Calculated properties

Ti substituting for Cr in Cr2Pt9Cu in P4/mmm (1 in 8) was studied in PBEsol, where its substitution energy equals -2.7 eV.

Within vdW-DF3-opt1, a (11-20) film of LaYCu2Si2 (about 8 Å thick (on the ordered crystal's own axes)) is found to have a D(E) averaged from about 0.2 eV below to about 0.2 eV above EF of 0.427 states/eV per atom.

Within LDA, a 2D sheet of tin molybdenum selenide (SnMoSe₄) in Cm, no. 8 (1-layer-thick film) is found to have a D(E) averaged from about 0.2 eV below to about 0.2 eV above EF of 0.413 states/eV per atom.

Within mBEEF, neutral V_As (next to 2 B and 2 Ga) in Ga₃B₂As₅ in Imm2, no. 44 (supercell size: 50 atoms, reference: pure elements) (remark: doubtful: it includes the strain energy of another functional's geometry) is found to have a defect formation energy of 3.2 eV.

Within r2SCAN, a (110)-oriented surface of Zr-Ag-Zn compound Zr₄AgZn in P4/mmm, no. 123 (slab thickness = 9.2 Å) is found to have a surface energy σ of 1.8 J/m².

Within LDA, Y2Cu8Al3Ga in P-4m2 is found to have a D(E) averaged from about 0.4 eV below to about 0.4 eV above EF of 0.356 states/eV per atom.

Within r2SCAN, a (100)-oriented surface of V-Ni-Ga compound VNi₂Ga in I4/mmm, no. 139 (slab thickness = 5.9 Å) is found to have a D(E) averaged from about 0.2 eV below to about 0.2 eV above EF of 0.899 states/eV per atom.

Within HSE06, a (110)-oriented surface of Co-Pt-Ni compound Co₂PtNi₂ in I4/mmm, no. 139 (slab thickness = 3.6 Å) (remark: doubtful: the cells may be in different spin or electronic states, so their differences needn't come from the stated change) is found to have a WF of 4.7 eV.

TiCoAl5 in P4/mmm was studied in LDA, where its D(E) averaged from about 0.4 eV below to about 0.4 eV above EF equals 0.428 states/eV per atom.

A (112̄0)-oriented surface of vanadium tin oxide (VSnO₂) in R3̄m, no. 166 (slab thickness = 4.6 Å) was studied in HSE06, where its net magnetization equals 0.4 μB per atom.

Within HSE06, ordered Sn₂CdTe₁.₅S₁.₅ in Amm2, no. 38 is found to have an enthalpy of formation of -0.3 eV per atom.

Within PBEsol, CaCu5-type Co₅Y is found to have a D(E) averaged from about 0.4 eV below to about 0.4 eV above EF of 1.455 states/eV per atom, a spin polarization around the Fermi energy of -66.80 % and a highest spin magnetic moment among all atomic sites of 1.459 Bohr magnetons. In the lab, Co5Y (P6/mmm) shows an ordered moment of 1.74 μB (CaCu5 type, for Co, neutron diffraction).

Within vdW-DF-C09, rhombohedral antimony in R3̄m, no. 166 is found to have a D(E) averaged from about 0.4 eV below to about 0.4 eV above EF of 0.193 states/eV per atom.

Within PET-MAD-S 1.6 (machine-learned potential), Ag_Mg in Mg-Rh compound Mg₂Rh in I4/mcm, no. 140 (on 1 of 16 sublattice sites) is found to have a substitution energy of 0.9 eV.

Within MACE-MPA-0 (machine-learned potential), B_Al in yttrium orthoaluminate in Pnma, no. 62 (on 1 of 8 sublattice sites) is found to have a substitution energy of 3.4 eV.

Within PET-MAD-S 1.6 (machine-learned potential), BaAuIn2Si in I4mm (remark: without LO-TO splitting) is found to have a top zone-centre optical mode of 287 1/cm.

Within HSE06, Cd substituting for Al (14-fold site) in ScTiNi4Al2 in P4/mmm (1 in 8) is found to have a substitution energy of 1.2 eV.

HfZr3O8 in I-42m was studied in PBEsol, where its G_VRH equals 75.81 GPa, its Young's modulus (Voigt–Reuss–Hill average) equals 201.3 GPa, its enthalpy of mixing ΔH_mix from the P42/nmc end members HfO₂ and ZrO₂ equals 0.652 meV/atom and its VRH Poisson's ratio equals 0.328.

Within PBEsol, the ordered CoGe₀.₂Si₀.₈ (110) surface in P4/m, no. 83 (slab thickness = 4.5 Å) is found to have a D(E) averaged from about 0.2 eV below to about 0.2 eV above EF of 0.976 states/eV per atom.

Within r2SCAN, the (100) surface of U2SbN2 in I4/mmm (7.6 Å film) (remark: doubtful) is found to have a WF of 3.4 eV.

Within PBEsol, the HgC₄N₂H₄Br₂ (100) surface in C2/m, no. 12 (slab thickness = 11.9 Å) is found to have an electron affinity of 3.9 eV.

P_As (next to 1 Al and 3 Ga) in Al₅GaAs₃Sb₃ in P3m1, no. 156 (on 1 of 12 sublattice sites) was studied in r2SCAN, where its lattice parameter a equals 4.187 Å, its cell length c equals 20.54 Å, its doped-site bond distance d_avg, averaged over the 4 nearest neighbours equals 2.457 Å and its lattice volume change on a per-atom basis equals -0.434 %.

Neutral V_Cu (next to 4 Ag and 8 Cu) in Pt-Ag-Cu compound PtAgCu₆ in P4/mmm, no. 123 (calculated in a cell of 32 atoms) was studied in r2SCAN, where its average nearest-neighbor outward relaxation at the defect site equals -0.014 Å and its largest displacement of a host atom equals 0.097 Å.

A film, in (100) orientation, of Ba-Mg-In compound BaMgIn₃ (thickness of about 7 Å, with substitution of the outermost In by Tl) was studied in LDA, where its D(E) averaged from about 0.2 eV below to about 0.2 eV above EF equals 0.701 states/eV per atom.